Al substituting for Co (site 6 of 8) in Ru2Co4Cu (P3m1) (12.5% Al) was studied in r²SCAN (remark: doubtful), where its unit-cell edge length c equals 28.67 Å.
The (110) surface of NbRu3Ge2 (P4/mmm) (4.2 Å film) was studied in r²SCAN, where its computed Eg equals 0.0 eV.
tetragonal Cd₃SnSe₄(100) (#121) (film thickness 15.6 Å) was studied in HISS, where its IP equals 5.6 eV.
Measurements on RuO2 (P42/mnm) find a work function of 4.9 eV. Within DFT-LDA, rutile-type ruthenium oxide(100) (film thickness 4.5 Å) is found to have a work function Φ of 5.7 eV.
Within HSE, cubic Mn₂IrSi(110) (#216) (film thickness 4.1 Å) is found to have a work function Φ of 4.0 eV.
Within r²SCAN+D3(BJ), triclinic ordered H₂Al₀.₅In₀.₅Cl₅ (#1) (remark: doubtful) is found to have a direction-averaged hole mass mh (harmonic mean) of 2.462 m₀.
Within r²SCAN, rhombohedral Sn₃Ge₄C (#160) is found to have a DOS near EF (about ±0.4 eV) of 0.139 states/eV per atom and an enthalpy of mixing ΔH_mix from the P-43m end members Sn₃Ge₅ and Sn₃C₅ of 98.08 meV per atom.
Within r²SCAN+D3(BJ)-ATM, an ultrathin sheet of monoclinic HfSn₄S₉Se (#8) (1L) is found to have a computed Eg of 0.9 eV.
MgZn2WN4 (I-42m) was studied in GGA-PBEsol, where its elastic constant C33 equals 189.7 GPa, its elastic constant C44 equals 81.29 GPa, its νH equals 0.315, its longitudinal wave velocity of the polycrystalline aggregate equals 5.913 km/s, its transverse elastic wave velocity in the polycrystal equals 3.075 km/s and its θD^el equals 444.1 K.
rhombohedral AuIn₂Sn₂Sb(11-20) (#166) (film thickness 10.8 Å) was studied in r²SCAN+SOC (remark: doubtful: it includes the strain energy of another functional's geometry), where its surface formation energy equals 0.3 J/m².
Within r²SCAN+rVV10, the point defect V_Rh (q = 0) in tetragonal CaRh₂GaGe (#107) (25 atoms/cell) is found to have a DOS near EF (about ±0.4 eV) of 0.450 states/eV per atom.
Within HSE, the point defect Zn_Ag in orthorhombic Fe₂AgS₃ (#64) (sublattice concentration 1/4) is found to have a substitution energy E_sub of -0.8 eV.
monoclinic AgTeI(010) (#12) (film thickness 6.3 Å) was studied in DFT-LDA, where its work function Φ equals 5.5 eV.
monoclinic NaAsS₂(001) (#15) (film thickness 5.5 Å) was studied in vdW-DF2, where its IP equals 5.6 eV.
An ultrathin sheet of trigonal SnBiSe (#156) (1L) was studied in rVV10 (remark: doubtful), where its work function Φ equals 3.6 eV.
The point defect Al_Mn in hexagonal FrMnCl₃ (#194) (sublattice concentration 1/6) was studied in r²SCAN, where its total spin magnetic moment of the cell equals 24 μB and its largest on-site spin moment equals 4.401 μB.